DFT results

bare Mo(110), surface Mo atom (bonded to 10 Mo, and to S of the adsorbate; 0.1 Å above the adsorbate-free surface's top heavy atom) beside reacted MeSO3H (split into CH3OS (on Mo), O (on Mo) and OH (on Mo)), coverage 0.89 per nm² by r²SCAN+rVV10 (remark: other products may be lower) => shortest bond length Mo-Mo 2.66 Å, longest bond length Mo-Mo 3.18 Å, bond length Mo-S (to the adsorbate) 2.37 Å